| Crystal | Case | Theory | Remark | Result |
|---|---|---|---|---|
| dissociation of adsorbed SiClN(CH$_3$)$_2$ to adsorbed SiN(CH$_3$)$_2$ and Cl on Sc/Si-terminated ScSi(010) (unit cell with c < a < b) | - | harmonic transition-state theory on rev-vdW-DF2 | this method missed its lab check on barriers; the saddle is mainly another motion than the bond's breaking | log10 of the forward rate coefficient in s⁻¹ at 200 °C 12.0; log10 of the forward rate coefficient in s⁻¹ at 300 °C 12.0; log10 of the forward rate coefficient in s⁻¹ at 400 °C 12.0; base-10 logarithm of the per-site reverse rate constant in s⁻¹ at 300 °C and unit coverages -1.6 |
| reaction RuH$_2$(PF$_3$)$_4$* → RuH$_2$(PF$_3$)$_3$* + PF$_3$* on Al-terminated RuAl(100) precovered with 1.9 CH$_3$CH(CH$_2$)CH$_3$ per nm² | 1.61 nm² cell | harmonic transition-state theory on RPBE//rev-vdW-DF2 | an adsorbed state may be short-lived; may be too fast, as any rise to the separated fragments isn't counted; further bonds break past the saddle; the reactant is unbound in this method, so this means little | log10 of the forward rate coefficient in s⁻¹ at 200 °C 4.3; log10 of the forward rate coefficient in s⁻¹ at 300 °C 5.9; log10 of the forward rate coefficient in s⁻¹ at 400 °C 7.0 |